Task: estimate the DFT (PBEsol) result for the band of the symmetric C-H stretch of CH3 bonded to Si (3 modes per cell) at the reacting site after the step O-H* + SiMe3(NMe2) → O-SiMe3* + HNMe2 on Si0.5Ge0.5(100), with OH on each dimer's Si and H on its Ge, on alternate sides of the row (1.2 nm² cell) (remark: not checked against measurements; one random arrangement of the alloy; the product may have lower forms; rough, from few k-points).
Answer: absolute IR intensity A per cell (E ∥ surface, both directions summed) 6.2 km/mol

Task: estimate the LAK on r2SCAN geometries result for an O atom (of a hydroxyl; neighbours Ga at 1.94 Å (which has 5 O), Ga at 2.03 Å (6 O), Zn at 2.10 Å (4 O); H at 0.973 Å; 0.97 Å from the defect) at interstitial H (charge +1; as a hydroxyl; nearest metals Ga at 2.5 Å, Zn at 2.6 Å, Zn at 2.7 Å, Ga at 2.8 Å and Zn at 3.0 Å) in amorphous Ga-Zn oxide (Ga:Zn = 1:2) (remark: such values missed their lab check; a learned potential made the glass; includes a lasting rearrangement of the glass).
Answer: electric quadrupole coupling constant C_Q of the O-17 nucleus -7.15 MHz and ηQ 0.40

Task: estimate the binary-encounter-Bethe (BEB) theory on G0W0 levels//ωB97X-D3(BJ) result for gaseous Ti(NH2)(NMe2)2 (name: amidobis(dimethylamido)titanium) (remark: not checked against measurements).
Answer: total ionisation cross section σ_ion for 8 eV electrons 0.163 Å², total ionisation cross section σ_ion for 10 eV electrons 1.05 Å², total ionisation cross section σ_ion for 12 eV electrons 2.32 Å², total ionisation cross section σ_ion for 15 eV electrons 4.81 Å², total ionisation cross section σ_ion for 20 eV electrons 10.2 Å² and total ionisation cross section σ_ion for 30 eV electrons 17.8 Å²

Q: What does hybrid DFT (HSE06) give for the Zr_Al–Zn_Al pair in AlN (charge -1, spin 1/2, about Cs symmetry, nucleus: Al with 4 N at 1.82 to 1.90 Å, 3.14 Å from the atom with the most spin, mean of 2 alike) (remark: the isotropic part lacks core polarization)?
A: The aluminum-27 A-tensor principal value closest to zero is 3.05 MHz, the ²⁷Al principal hyperfine constant Aii (middle in magnitude) is 3.17 MHz and the largest-magnitude principal component of A(²⁷Al) is 5.92 MHz.

Q: What does binary-encounter-Bethe (BEB) theory on G0W0 levels//ωB97X-D3(BJ) give for gaseous Ru(cod) (name: (1,5-cyclooctadiene)ruthenium) (remark: not checked against measurements)?
A: The electron collisional ionisation rate coefficient in a Maxwellian plasma with kT_e = 2 eV is 2.7e-15 m³/s, the electron collisional ionisation rate coefficient in a Maxwellian plasma with kT_e = 3 eV is 1.4e-14 m³/s, the electron collisional ionisation rate coefficient in a Maxwellian plasma with kT_e = 5 eV is 6.5e-14 m³/s and the electron collisional ionisation rate coefficient in a Maxwellian plasma with kT_e = 10 eV is 2.7e-13 m³/s.

Q: What does DFT (r2SCAN) give for a freestanding 0.66 nm thick membrane with (112) surface orientation, made of NbP (I4_1md) (thickness: 6 atomic layers, termination: asymmetric (Nb on top), adsorbate: N (ordered, top side only), coverage: 3.4 atoms/nm²) (remark: magnetic here, unlike the bulk, perhaps spuriously)?
A: The separation of atomic planes 1 and 2 from the top after relaxation is 0.059 Å, the separation of atomic planes 2 and 3 from the top after relaxation is 1.979 Å and the separation of atomic planes 3 and 4 from the top after relaxation is 0.416 Å.

Q: What does DFT (r2SCAN) give for an In atom (bonded to 5 O at 2.05 to 2.24 Å) in amorphous indium-gallium oxide (2:1 In:Ga) (non-defective cell, melt-quench realization 5) (remark: such values missed their lab check, which had only other elements; a learned potential made the glass)?
A: The ¹¹⁵In C_Q is 305 MHz and the ηQ is 0.53.

Q: What does DFT (LDA) give for vacancy-compensated Ga-doped Zn0.67Mg0.33O in the layered hexagonal phase, kept flat, with 8.33% Ga and 4.17% vacancies per cation site (zero pressure, one Zn26Mg16Ga4O48 SQS) (remark: not checked against measurements)?
A: The a-axis lattice constant is 3.394 Å and the cell length c is 4.295 Å.

Q: What does DFT (r2SCAN) give for Cr_Zn in zinc blende ZnS (F-43m) (spin magnetic moments of 4 and 5 μB in charge states 0 and -1, respectively) (remark: such values missed their lab check)?
A: The Franck–Condon shift dFC in charge state 0, from the geometry of charge state -1 is 0.25 eV, the HR factor, q = 0, starting at the q = -1 geometry is 12, the effective phonon frequency ħΩ for charge state 0 in the 0/-1 configuration coordinate diagram is 17 meV, the Franck–Condon shift dFC in charge state -1, from the geometry of charge state 0 is 0.27 eV, the HR factor, q = -1, starting at the q = 0 geometry is 12 and the effective phonon frequency ħΩ for charge state -1 in the 0/-1 configuration coordinate diagram is 18 meV.

Q: What does hybrid DFT (HSE06) give for Sb on Y's site in cubic Y2O3 (Ia-3) (on the Y site with 6 O neighbours at a mean 2.28 Å, net spin 0 μB at charge -2 and 1 μB at charge -3) (remark: it has rearranged away from the named sites; one charge is never the lowest (negative U))?
A: The offset ΔQ of the potential energy curve minima for charge states -2 and -3 is 8.81 amu^½ Å and the maximum ionic displacement between the -2 and -3 charge states is 0.73 Å.

Task: estimate the PBE0-D3(BJ)/SMD//B3LYP-D4 result for HF + ZrF3(OSi(OH)3) → Si(OH)4 + ZrF4 (in water) (1 M in pure H2O, no dissociation, no explicit solvent waters) (remark: checked against only a few measurements; the continuum hydrates HF too weakly).
Answer: reaction Gibbs energy ΔrG at 25 °C -36.8 kJ mol⁻¹

Q: What does HSE06 (relaxed in HSE06) + transition-state theory with r2SCAN prefactors give for hydrogen interstitial defect in a-In-Si-O, In/Si = 5/1 (model 3 (155 atoms/cell)) (remark: a learned potential made the glass; the activation energy is too high, to judge by measurements on In-Ga-Zn oxides)?
A: The log10 of the defect diffusivity in cm²/s, charge +1, 100 °C is -20.8, the log10 of the defect diffusivity in cm²/s, charge +1, 200 °C is -16.6, the log10 of the defect diffusivity in cm²/s, charge +1, 300 °C is -13.9 and the log10 of the defect diffusivity in cm²/s, charge +1, 400 °C is -12.0.

Task: estimate the r2SCAN+rVV10 result for aniline on the clean Ni(100) surface (adsorbed as the whole molecule, 1.04 per square nanometre).
Answer: total Bader charge summed over the adsorbate atoms, net of nuclear charge -0.41 e, Δφ upon adsorption -1.54 eV and unsigned net spin moment of the adsorbate by Hirshfeld population analysis 0.19 Bohr magnetons

Q: What does r2SCAN+rVV10 give for HfO2 in the tetragonal P42/nmc structure with Lu replacing 6.25% of the cations, charge-balanced by vacancies on 1.56% of the O sites (Hf30Lu2O63 SQS supercell, one configuration, matched to the polar phase's (111) plane at -2% biaxial strain, own lowest-energy orientation) (remark: this method missed its lab check; the tetragonal cell is distorted, and is tetragonal only on average)?
A: The ΔE vs. polar Pca21 film is 24.4 meV per formula unit.

Task: estimate the HSE06 ΔSCF on r2SCAN+rVV10 geometries result for a C atom (in C4H10Ga; bonded to 3 H and C; C-C 1.54 Å) of the adsorbed product of the step O-H* + GaEt3 → O-GaEt2* + C2H6 on (010) β-Ga2O3 hydroxylated to 5.8 bridging and 5.8 terminal OH/nm² (adsorption density 0.73 nm⁻²) (remark: not checked against measurements; the product may have lower forms).
Answer: C 1s binding energy shift relative to C bonded to 3 H and C in gas-phase GaEt3 -0.78 eV

Task: estimate the HSE06 on r2SCAN geometries result for an O atom (bonded to 3 Ga at 1.81 to 2.04 Å) in amorphous indium-gallium oxide (1:2 In:Ga) (non-defective cell, melt-quench realization 5) (remark: such values missed their lab check; a learned potential made the glass).
Answer: electric quadrupole coupling constant C_Q of the O-17 nucleus 5.74 MHz

Q: What does DFT (r2SCAN) give for the Va_Al–Si_Al pair in rhombohedral perovskite LaAlO3 (charge -2, atom: Si with 6 O at 1.71 to 1.84 Å, part of the defect)?
A: The ground-state Bader charge of Si is 3.21 e.

Task: estimate the G0W0@ωB97X-D3(BJ)//ωB97X-D3(BJ) result for gaseous SiOClBr (name: bromochlorooxosilicon).
Answer: electron binding energy of occupied level 7, numbered downward from the highest with degenerate levels taken together 14.1 eV, electron binding energy of occupied level 8, numbered downward from the highest with degenerate levels taken together 15.0 eV and electron binding energy of occupied level 9, numbered downward from the highest with degenerate levels taken together 17.5 eV

Task: estimate the hybrid DFT (HSE06) result for S_As in Al8SbAs7 (F-43m) (ordered alloy, site 24g, 4 × Al at ⟨d⟩ = 2.47 Å, μi = μi(elemental) for every species) (remark: not checked against measurements).
Answer: E_form (EF at midgap) -0.45 eV, lowest-formation-energy charge state at midgap 1 e and E_form at the VBM (q = +1) -1.28 eV

Q: What does DFT (r2SCAN) give for C on a lattice site of the Σ5 (210) symmetric tilt boundary with [001] tilt axis in diamond-cubic Si (substituting for Si on the boundary plane, charge 0, one solute atom per 0.99 nm²) (remark: not checked against measurements)?
A: The segregation energy relative to a substitutional site in bulk Si (negative = favorable segregation) is 0.06 eV.

Task: estimate the harmonic transition-state theory on optB88-vdW//rev-vdW-DF2 result for the reaction Rh(CH2CHCH2)2* → Rh(CH2CHCH2)* + CH2CHCH2* on Rh(100) (remark: the same calculation in rev-vdW-DF2 missed its lab check on barriers).
Answer: log10 kf(200 °C) in s⁻¹ 10.5, log10 kf(300 °C) in s⁻¹ 11.0, log10 kf(400 °C) in s⁻¹ 11.3 and log10 of the reverse rate constant in s⁻¹ at 300 °C, per site at unit coverages 9.3

Q: What does r2SCAN on r2SCAN+rVV10 geometries give for a surface Pd atom (bonded to 9 Pd, and to O of the adsorbate; level with the adsorbate-free surface's top heavy atom; one of 3 alike) beside the adsorbed product of the step H2O → OH* + H* (H2O dissociates at a bond to H) on bare Pd(111) (coverage 0.95 per nm²) (remark: the product may have lower forms)?
A: The Bader charge on Pd in the ground state is 0.14 e and the Bader charge of Pd with the core hole (hole charge included) is 0.29 e.

Q: What does r2SCAN molecular dynamics give for a recoiling Si atom in SiC (P63mc) (4H polytype, on one of the polytype's inequivalent sites, bonded to 4 C, 192-atom cell at 0 K, kicked about 3° off [000-1], 68° from pointing at a bonded neighbour, on a line that passes 0.2 Å from the C atom 3.1 Å ahead) (remark: not checked against measurements; the damage lies in a narrow window, as a stronger kick left none; from the kinematics of one head-on collision with a free atom)?
A: The threshold H ion energy for any lasting displacement damage is 306 eV, the threshold He ion energy for any lasting displacement damage is 93.9 eV, the threshold B ion energy for any lasting displacement damage is 51.1 eV, the threshold F ion energy for any lasting displacement damage is 42.6 eV, the threshold Ar ion energy for any lasting displacement damage is 42.3 eV and the threshold As ion energy for any lasting displacement damage is 51.7 eV.

Q: What does r2SCAN-D4//rev-vdW-DF2 give for solid Ru(C11H17)(C7H5F6) (C11H17 has SMILES CCc1c(C)c(C)[c-](C)c1C, C7H5F6 has SMILES C=C(C=C([CH2-])C(F)(F)F)C(F)(F)F) (molecular crystal, P21, Z = 2 (primitive cell)) (remark: the same calculation in rev-vdW-DF2 missed its lab check on differences between like compounds)?
A: The ΔH_subl at T = 298 K is 95.5 kJ mol⁻¹.

Task: estimate the r2SCAN+rVV10 on rescaled r2SCAN geometries result for P bound to the Co vacancy in CoSi (P2_13) (P coordinated by 6 Co and 4 Si, one Si displaced from its lattice site onto the Co sublattice) (remark: not checked against measurements).
Answer: Eb of interstitial P to the vacancy (no ZPE, Eb > 0 for attraction) 3.50 eV and P–vacancy binding energy (relative to interstitial P, positive for attraction, with r2SCAN ZPE correction) 3.51 eV

Task: estimate the transition-state theory on r2SCAN+rVV10 result for the etch step Cl2(g) → Cl (on a further Ge) + Cl (on the site's own Ge and its neighbour Ge), with the surface's Ge-Ge and Ge-Ge (the named bond) parted (the first reaction of Cl2 near the Ge-Ge chain bond of (*Ge)(*GeH)2GeCl) on Ge(110), with one H on each top Ge atom (1.36 nm² cell) (remark: this method missed its lab check on barriers; another bond may react more easily).
Answer: log₁₀ of the barrier-crossing rate (s⁻¹ per free site) from the gas phase at 25 °C and 1 Torr -3.5, log₁₀ of the barrier-crossing rate (s⁻¹ per free site) from the gas phase at 250 °C and 1 Torr -0.8, log₁₀ of the barrier-crossing rate (s⁻¹ per free site) from the gas phase at 600 °C and 1 Torr 0.8, log10 k (k in s⁻¹, reaction from the adsorbed state, 25 °C) 2.2, log10 k (k in s⁻¹, reaction from the adsorbed state, 250 °C) 6.6 and log10 k (k in s⁻¹, reaction from the adsorbed state, 600 °C) 9.0

Q: What does r2SCAN ΔSCF on r2SCAN+rVV10 geometries give for an O atom (bonded to C, and to Ru of the surface; one of 2 alike) of intact adsorbed dicobalt hexacarbonyl tert-butylacetylene on bare RuAl(110) surface (adsorption density 1.00 nm⁻²) (remark: not checked against measurements; partly dissociated, with a bond stretched by over 18%; at best metastable, as a reacted form is lower)?
A: The ΔEB(O 1s) + Φ(adsorbate-free surface), relative to gaseous Co2(CO)6(HC≡CtBu), O bonded to C is -3.99 eV, the initial-state part of the O 1s shift (relative to O bonded to C in gaseous CCTBA, after adding the adsorbate-free surface's work function) is -1.03 eV and the final-state (screening) part of the O 1s shift (relative to O bonded to C in gaseous CCTBA, after adding the adsorbate-free surface's work function) is -2.96 eV.

Task: estimate the hybrid DFT (HSE06) result for one Si atom replacing C in the vicinity of the Al2O3/4H-SiC(0001) interface (C-terminated (000-1) 4H-SiC/Al2O3 interface 2, site 3.2 Å from it on the 4H-SiC side, bonded to 4 Si) (remark: one site in one model).
Answer: net spin polarization N↑ − N↓ in charge state 0 0.00 Bohr magnetons, distance from the Si atom to its nearest bonded neighbour, Si, charge state 0 2.165 Å and IAO charge on the silicon atom (q = 0) -0.26 e

Task: estimate the B3LYP-D4/C-PCM result for the second intermediate in the aqueous cleavage of the Ge-Si bond of Ge(SiH3)(OH)2-SiH3 (a cluster model of SiGe) by OH⁻ (6 further explicit waters, etchant at 1 mol/L, associative path; at this point: with the bond broken and a new group on the center).
Answer: r(Ge–Si_leaving) 4.091 Å

Q: What does ωB97M-V/SMD//B3LYP-D4 give for Y–O bond cleavage in YF2(H2O)-OY(OH)2(H2O) (a cluster model of Y2O3) by HF in aqueous solution (extra explicit waters: 3, etchant: 1 M, path: new group binds to the metal first) (remark: this method missed its lab check; the metal has fewer neighbors than in many solids, so may react far more easily than its film; the metal may hold too few waters; ωB97M-V's barriers on metals are below measured ones; forms with a further bridge, which can be much lower, were left out)?
A: The gas-phase electronic contribution to ΔG‡ at 25 °C is 75.3 kJ mol⁻¹, the implicit-solvent correction to the activation free energy at 25 °C is -26.4 kJ mol⁻¹, the ΔZPE‡ at 25 °C is -9.6 kJ mol⁻¹, the thermal enthalpy term ΔH‡_therm of the Gibbs energy of activation at 25 °C is 0.8 kJ mol⁻¹ and the entropy term (-TΔS) of the free energy barrier at 25 °C is -4.0 kJ mol⁻¹.

Task: estimate the DFT (PBEsol) result for the band of the antisymmetric Zn-O stretch of O bonded to Mo and three Zn (the lower in wavenumber of 2 such; one mode per cell) at the reacting site after the step MoO2Cl2 → MoO2Cl* + Cl* on pristine wurtzite ZnO(10-10) surface (1.3 nm² supercell) (remark: the product may have lower forms).
Answer: mean bond length ⟨r⟩ of the stretching bonds 2.073 Å

Q: What does r2SCAN-D4//ωB97X-D3(BJ) give for the gas-phase reaction WOCl3F + HF → WOCl2F2 + HCl (remark: the same calculation in ωB97M-V missed its lab check on activation energies)?
A: The ΔH‡(298 K) relative to separated reactants on the singlet surface is 6.0 kJ mol⁻¹.